Simulation summary

- Ag<sub>2</sub>Cu<sub>2</sub>Zn in R-3m, No. 166, lattice parameters set to Pt<sub>2</sub>Cu<sub>2</sub>Zn values: r²SCAN average nearest-neighbor distance 2.584 Å, mean Ag-site bond distance (CN = 12) 2.748 Å
- AgAl<sub>6</sub>Co<sub>2</sub>Cu in P3m1, No. 156: GGA-PBEsol D(E) averaged from about 0.2 eV below to about 0.2 eV above E<sub>F</sub> 0.372 states/eV per atom
- Al<sub>6</sub>Ga<sub>2</sub>Ir in P-62m, No. 189: GGA-PBEsol elastic tensor component C<sub>33</sub> 105.6 GPa, elastic tensor component C<sub>44</sub> 37.45 GPa, Poisson's ratio (Hill) 0.299, speed of sound (longitudinal, polycrystalline) 5.205 km/s, isotropic aggregate V<sub>S</sub> 2.787 km/s, θ<sub>D</sub> from the mean sound velocity 365.0 K
- YRh2Al2 in I4/mmm: MACE-MPA-0 (machine-learned potential) compression modulus 113 GPa
- CH<sub>4</sub>N<sub>2</sub>O in Pnma, No. 62: HSE06+D3 electron effective mass m* 1.02 m_e
- ordered SnS<sub>0.25</sub>Se<sub>0.25</sub>Te<sub>0.5</sub> in Cmmm, No. 65: r2SCAN-L (remark: doubtful: it includes the strain energy of another functional's geometry) heat of formation -0.28 eV/atom
- GeHfMnRh in F-43m, No. 216: MS2 atomic volume 14.2 A^3/atom
- MAX-phase CGaTa<sub>2</sub>, -1% biaxial strain parallel to (0001): r²SCAN D(E) averaged from about 0.2 eV below to about 0.2 eV above E<sub>F</sub> 0.339 states/eV per atom, E<sub>strain</sub> 2.437 meV/atom, average of the two in-plane principal stresses (tension taken as positive) -3.247 GPa
- PbSSe in P4/mbm, No. 127: mBEEF heat of formation -0.27 eV/atom
- AlCdLiTe<sub>3</sub> in Cm, No. 8: GGA-PBEsol electron effective mass m* 0.18 m_e
- O1-NiO<sub>2</sub>: DD-r2SCANH calculated minimum direct energy gap 2.392 eV
- Co<sub>7</sub>Mn in Fm-3m, No. 225, +2% biaxial strain parallel to (001): GGA-PBEsol (remark: doubtful) E<sub>strain</sub> 6.809 meV/atom